First-principles data

crystal & symmetry & system & theory & surface energy [J/m2] \\
\hline
Au6In3Pb & P-3m1 & (0001) surface & r²SCAN+rVV10 & 0.39 \\
BeAu$_{2}$ & I4/mcm & (110) surface & DFT-PBE & 1.02 \\
Ru$_{4}$TiSc$_{4}$Sr & P4/nmm & (001) surface & DFT (r2SCAN) & 0.36 \\
BiGa$_{4}$Ir$_{5}$ & P4/mmm & (001) surface & DFT (r2SCAN) & 0.01 \\